Computed values

compound	system	functional	remark	result
the reaction CH2* → CH* + H* on Al/Cu-terminated θ-CuAl2(101)	-	harmonic transition-state theory on RPBE//rev-vdW-DF2	-	log10 k$_{f}$(200 °C) in s⁻¹ 1.1; log10 k$_{f}$(300 °C) in s⁻¹ 3.1; log10 k$_{f}$(400 °C) in s⁻¹ 4.6; log10 of the reverse rate constant in s⁻¹ at 300 °C, per site at unit coverages 6.2
Ir(acac)(CO)$_{2}$(ads) → Ir(acac)(CO)(ads) + CO(ads) on Ir(211) at a precoverage of 4.4 Al nm⁻²	1.82 nm² cell, acac: acetylacetonate	harmonic transition-state theory on r2SCAN+rVV10//rev-vdW-DF2	the same calculation in rev-vdW-DF2 missed its lab check on clean surfaces' barriers; an adsorbed state may be short-lived; only an estimate, as no saddle converged; may be too fast, as any rise to the separated fragments isn't counted	log10 k$_{f}$(200 °C) in s⁻¹ 2.5; log10 k$_{f}$(300 °C) in s⁻¹ 4.1; log10 k$_{f}$(400 °C) in s⁻¹ 5.3
Co(CH$_{3}$N(CH$_{3}$)CH$_{2}$CHN(CH$_{3}$)CH$_{3}$)* dissociating to Co* + CH$_{3}$N(CH$_{3}$)CH$_{2}$CHN(CH$_{3}$)CH$_{3}$* on CoSi$_{2}$(110) terminated by both Co and Si	-	harmonic transition-state theory on RPBE//rev-vdW-DF2	-	log10 k$_{f}$(200 °C) in s⁻¹ 12.9; log10 k$_{f}$(300 °C) in s⁻¹ 13.0; log10 k$_{f}$(400 °C) in s⁻¹ 13.0; log10 of the reverse rate constant in s⁻¹ at 300 °C, per site at unit coverages 8.3
the reaction Rh(acac)3* + O* → Rh(CH3C(O)CHC(CH2)O)(acac)2* + OH* on Rh(211) precovered with 5.6 O per nm²	1.78 nm² cell, acac: acetylacetonate	harmonic transition-state theory on rev-vdW-DF2	this method missed its lab check on clean surfaces' barriers; the layer rearranges into a higher form than its reference, and a lower one may exist; may be too fast, as any rise to the separated fragments isn't counted	log10 of the forward rate constant in s⁻¹ at 200 °C, per site at unit coverages 1.1; log10 of the forward rate constant in s⁻¹ at 300 °C, per site at unit coverages 3.0; log10 of the forward rate constant in s⁻¹ at 400 °C, per site at unit coverages 4.4
CHOH_ads → COH_ads + H_ads on aluminum-terminated NiAl(100)	-	harmonic transition-state theory on optB88-vdW//rev-vdW-DF2	the same calculation in rev-vdW-DF2 missed its lab check on barriers	log10 k$_{f}$(200 °C) in s⁻¹ 0.1; log10 k$_{f}$(300 °C) in s⁻¹ 2.5; log10 k$_{f}$(400 °C) in s⁻¹ 4.2; log10 of the reverse rate constant in s⁻¹ at 300 °C, per site at unit coverages 3.3
the reaction HCOOH* → HCO* + OH* on Ru(0001) precovered with 4.9 C2H5 per nm²	1.02 nm² cell	harmonic transition-state theory on optB88-vdW//rev-vdW-DF2	the same calculation in rev-vdW-DF2 missed its lab check on clean surfaces' barriers; the layer has a lower arrangement that the search missed; the search may have missed a lower arrangement of the layer	log10 k$_{f}$(200 °C) in s⁻¹ 9.6; log10 k$_{f}$(300 °C) in s⁻¹ 10.1; log10 k$_{f}$(400 °C) in s⁻¹ 10.4; log10 of the reverse rate constant in s⁻¹ at 300 °C, per site at unit coverages 7.0
dissociation of adsorbed SiHCl$_{3}$ into SiHCl$_{2}$* and Cl* on the Ni/Si-terminated (111) surface of NiSi at a Cl precoverage of 6.9 nm⁻²	lateral cell area: 1.16 nm²	harmonic transition-state theory on optB88-vdW//rev-vdW-DF2	the same calculation in rev-vdW-DF2 missed its lab check on clean surfaces' barriers; the layer rearranges into a higher form than its reference, and a lower one may exist	log10 k$_{f}$(200 °C) in s⁻¹ -10.1; log10 k$_{f}$(300 °C) in s⁻¹ -6.3; log10 k$_{f}$(400 °C) in s⁻¹ -3.7; log10 of the reverse rate constant in s⁻¹ at 300 °C, per site at unit coverages -1.4; log10 of the reactive uptake coefficient at 300 °C, excluding site blocking by the layer -18.1
the reaction Hf(CH3)* + H* → Hf* + CH4* on Hf/N-terminated HfN(100)	-	harmonic transition-state theory on optB88-vdW//rev-vdW-DF2	the same calculation in rev-vdW-DF2 missed its lab check on barriers; the saddle is only one stage's, and another may be higher; a lower minimum lies just before the saddle; DFT didn't follow the whole path	log10 of the forward rate constant in s⁻¹ at 200 °C, per site at unit coverages -0.1; log10 of the forward rate constant in s⁻¹ at 300 °C, per site at unit coverages 2.4; log10 of the forward rate constant in s⁻¹ at 400 °C, per site at unit coverages 4.1
dissociation of adsorbed SiH$_{4}$ into adsorbed SiH$_{3}$ and H on Co/Si-terminated CoSi(100) at a preadsorbed Si coverage of 13.7 nm⁻²	lateral cell area: 1.17 nm²	harmonic transition-state theory on r2SCAN+rVV10//rev-vdW-DF2	the same calculation in rev-vdW-DF2 missed its lab check on clean surfaces' barriers; the slab's lower magnetic state isn't used	log10 k$_{f}$(200 °C) in s⁻¹ 5.0; log10 k$_{f}$(300 °C) in s⁻¹ 6.1; log10 k$_{f}$(400 °C) in s⁻¹ 6.8; log10 of the reverse rate constant in s⁻¹ at 300 °C, per site at unit coverages -2.2; log10 of the reaction probability per incident gas molecule at 300 °C -5.7
reaction N2* → 2 N* on Al/Cu-terminated η2-CuAl(001) (axes b < c < a)	-	harmonic transition-state theory on rev-vdW-DF2	this method missed its lab check on barriers	log10 k$_{f}$(200 °C) in s⁻¹ -4.7; log10 k$_{f}$(300 °C) in s⁻¹ -1.9; log10 k$_{f}$(400 °C) in s⁻¹ 0.1; log10 of the reverse rate constant in s⁻¹ at 300 °C, per site at unit coverages -6.4; log10 of the reaction probability per incident gas molecule at 300 °C -15.2
Mo(N(CH$_{3}$)$_{2}$)4* dissociation to Mo(CH$_{3}$NCH$_{2}$)(N(CH$_{3}$)$_{2}$)3* + H* on the Mo(110) slab with a pre-existing Al adlayer of 14.3 atoms per nm²	lateral cell area: 1.75 nm²	harmonic transition-state theory on RPBE//rev-vdW-DF2	the barrier may be too high, as the path starts above the reactants' lowest state; may be too fast, as any rise to the separated fragments isn't counted	log10 k$_{f}$(200 °C) in s⁻¹ 0.1; log10 k$_{f}$(300 °C) in s⁻¹ 2.3; log10 k$_{f}$(400 °C) in s⁻¹ 3.8; log10 of the reaction probability per incident gas molecule at 300 °C -14.2
Cl loss from WOCl$_{4}$* to give WOCl$_{3}$* and Cl* on the Si-terminated (112) facet of tetragonal-phase WSi$_{2}$ already carrying 5.6 I adatoms per nm²	lateral cell area: 1.24 nm²	harmonic transition-state theory on RPBE//rev-vdW-DF2	the surface itself rearranges; the layer rearranges into a higher form than its reference, and a lower one may exist; the layer has a lower arrangement that the search missed; the barrier may be too high, as the path starts above the reactants' lowest state; the saddle has no imaginary mode on a rigid slab; may include a further rebuilding of the surface; may be too fast, as any rise to the separated fragments isn't counted; the reactant is unbound in this method, so this means little	log10 k$_{f}$(200 °C) in s⁻¹ 2.0; log10 k$_{f}$(300 °C) in s⁻¹ 3.7; log10 k$_{f}$(400 °C) in s⁻¹ 5.0
the reaction AlH2(N(CH3)3)* → AlH(N(CH3)3)* + H* on Pt(111)	-	harmonic transition-state theory on r2SCAN+rVV10//rev-vdW-DF2	the same calculation in rev-vdW-DF2 missed its lab check on barriers; a pose with a barely broken bond is lower; the path may rise further; only an estimate, as no saddle converged	log10 k$_{f}$(200 °C) in s⁻¹ 10.7; log10 k$_{f}$(300 °C) in s⁻¹ 11.0; log10 k$_{f}$(400 °C) in s⁻¹ 11.2; log10 of the reverse rate constant in s⁻¹ at 300 °C, per site at unit coverages -21.3